formula & symmetry & case & theory & Seebeck coefficient at 600 K (doping 1e+18 per cm³) [μV/K] & Seebeck coefficient at 600 K (doping 1e+19 per cm³) [μV/K] & Seebeck coefficient at 600 K (doping 1e+20 per cm³) [μV/K] \\
\hline
MgCdSe$_2$ & Cm, No. 8 & n-type conduction & r2SCAN + spin-orbit coupling & -360 & -175 & -54 \\